Calculated properties

## CaZrCo4Si4 (space group C2/m), (010) surface, 7.6 Å film
r2SCAN results
remark: doubtful: it includes the strain energy of another functional's geometry
surface energy: 2.3 J/m2

## lautite (AsCuS) (space group Pnma, #62), (100)-oriented surface, slab thickness = 17.1 Å
PBEsol results
remark: doubtful: it includes the strain energy of another functional's geometry
surface energy: 0.5 J/m2

## NiSi (space group Pmmn), (001) surface, 14.0 Å film
rVV10 results
remark: doubtful: it includes the strain energy of another functional's geometry
surface energy: 1.8 J/m2

## MnP-type PdSi (space group Pnma), (100) surface, 11.2 Å film
PBEsol results
remark: doubtful: it includes the strain energy of another functional's geometry
surface energy: 1.8 J/m2

## AsGa3Sb2(100) surface (space group I-4m2, #119), slab thickness = 4.2 Å
PBEsol results
surface energy: 0.5 J/m2

## D03 Fe3Ni(110) surface, slab thickness = 7.9 Å
MEAM (force field) results
surface energy: 2.2 J/m2

## GePt2Si(100) surface (space group Pmn2_1, #31), slab thickness = 3.6 Å
SevenNet-0 (machine-learned potential) results
surface energy: 1.0 J/m2

## GaRu3(0001) surface (space group P6_3/mmc, #194), slab thickness = 4.3 Å
LDA results
remark: doubtful: it includes the strain energy of another functional's geometry
surface energy: 2.1 J/m2

## vacancy-ordered double perovskite cesium hafnium chloride(111) surface, slab thickness = 17.8 Å
PBEsol results
surface energy: 0.1 J/m2

## N3NbTi2(100) surface (space group C2/m, #12), slab thickness = 12.9 Å
SevenNet-0 (machine-learned potential) results
surface energy: 0.9 J/m2

## O6Sr2TiZr(100) surface (space group I4/m, #87), slab thickness = 5.6 Å
SevenNet-l3i5 (machine-learned potential) results
surface energy: 0.8 J/m2

## hexagonal close-packed aluminum(11-20) surface, slab thickness = 11.4 Å
MEAM (force field) results
surface energy: 0.9 J/m2
observed: Al (Fm-3m): mean surface energy 0.98 J/m²